DFT results

HfSi5N8 (space group Pm)
functional: GFN1-xTB (tight binding)
transverse speed of sound in a polycrystal: 3.583 km/s
elastic Debye temperature: 523.5 K

ScYN2 (space group P3m1, trigonal)
functional: LDA (VWN)
theoretical smallest direct gap: 1.843 eV

Tl2CO3 (space group C2/m, monoclinic), biaxially strained by +1.5% in the (010) plane
functional: DFT (r2SCAN)
longest distance from C to its first shell of neighbours: 1.304 Å
strain normal to the (010) plane: -1.196 %

FeCo3PtNi3 (space group P4mm, tetragonal), uniaxial strain ε = +2% along [001]
functional: PW91
magnetic moment: 1.27 μB/atom

ordered In0.5Ga0.5N (space group R-3m, rhombohedral)
functional: DFT (PBEsol)
electron effective mass: 0.28 m_e

Sc3HfV6Si6 (space group Amm2, orthorhombic)
functional: DFT (PBE)
volume: 15.2 Å³/atom

NiO2 (space group Fd-3m, cubic), biaxially strained by -1% in the (001) plane
functional: MACE-MPA-0 (machine-learned potential)
volume: 10.3 Å³/atom

AuInCr4S8 (space group F-43m, cubic), ISPIN = 1
functional: DFT (r2SCAN)
theoretical smallest direct gap: 0.939 eV

BaZnF4 (space group Cmc2_1, orthorhombic)
functional: DFT (r2SCAN)
remark: doubtful
hole mass (harmonic mean over directions): 3.398 m_e

ordered MgSe0.5S0.5 (space group P6_3mc, hexagonal)
functional: DFT (PBEsol)
lowest optical phonon at the zone centre (negative if imaginary): 41.38 cm⁻¹
mean electronic relative permittivity: 4.440
long-wavelength refractive index (mean over directions): 2.107
birefringence (extraordinary less ordinary index): 0.017

Cr3FeO6 (space group R3)
functional: mBJ
remark: doubtful
hole mass (harmonic mean over directions): 4.073 m_e

cubic perovskite BaTiO3
functional: DFT (PBE)
remark: doubtful
hole mass (harmonic mean over directions): 1.204 m_e